Relaxed structures from a DFT study of the aqueous cleavage of the Si-N bond of SiF3-N(SiH3)2 (a cluster model of silicon nitride) by HF2⁻ with NH4⁺; 3 further explicit waters, its parts already together

They can include metastable forms and fragments. Learned potentials proposed many of the starting structures.

An intermediate (5 F, 17 H, 2 N, 3 O and 3 Si atoms, singlet), relaxed in B3LYP-D4 in a continuum of water:
30
pbc="F F F"
F 1.987 0.443 -1.543
Si 1.646 1.012 0.027
F 1.356 1.607 1.606
F 3.078 1.809 0.021
N 1.584 -0.661 0.665
Si 2.322 -0.886 2.269
Si 1.741 -2.001 -0.494
F -3.962 1.295 -0.158
F -0.885 -0.864 1.287
N -0.975 0.392 -2.665
O -2.652 -1.114 -0.967
O -1.968 1.694 1.217
O 0.273 1.743 -0.569
H 3.506 -0.016 2.437
H 2.767 -2.3 2.339
H 1.342 -0.642 3.349
H 1.487 -3.244 0.274
H 0.705 -1.896 -1.542
H 3.096 -2.089 -1.084
H 0.1 -0.775 1.038
H -3.174 1.495 0.423
H -1.621 -0.243 -2.139
H -1.511 0.979 -3.312
H -0.294 -0.162 -3.194
H -3.273 -0.398 -0.734
H -2.058 -1.168 -0.195
H -2.126 2.162 2.053
H -1.635 0.805 1.46
H -0.38 2.036 0.095
H -0.475 0.987 -1.963

An intermediate (5 F, 17 H, 2 N, 3 O and 3 Si atoms, singlet), relaxed in B3LYP-D4 in a continuum of water:
30
pbc="F F F"
F -2.76 0.09 0.836
Si -1.142 0.112 0.619
F -0.579 1.25 -0.404
F -0.968 1.175 1.921
N -1.419 -1.057 -0.936
Si -2.741 -0.536 -2.052
Si -1.511 -2.814 -0.5
F 1.584 -0.48 3.163
F 2.807 0.995 1.881
N 1.121 3.073 1.583
O 2.835 0.51 -0.754
O -0.157 -1.038 1.228
O 1.06 -0.935 -2.258
H -3.991 -1.165 -1.58
H -2.838 0.936 -2.035
H -2.389 -1.026 -3.401
H -2.226 -3.469 -1.623
H -2.304 -2.958 0.734
H -0.151 -3.365 -0.39
H 0.375 -0.839 2.033
H 1.859 2.333 1.694
H 0.204 2.632 1.759
H 1.277 3.836 2.251
H -0.512 -0.965 -1.467
H 2.825 0.634 0.225
H 3.75 0.277 -0.97
H 1.142 3.449 0.629
H 2.167 0.196 2.587
H 0.994 -0.427 -3.08
H 1.691 -0.424 -1.691
